formula, symmetry, system, functional, density of states within about 0.2 eV of the Fermi level [states/eV per atom]
MoAl2, P6422, -, r2SCAN meta-GGA, 0.721
rhombohedral YPd4Cu2Si, "R-3m, no. 166", +1.5% biaxial strain in the (0001) plane, DFT-LDA, 0.480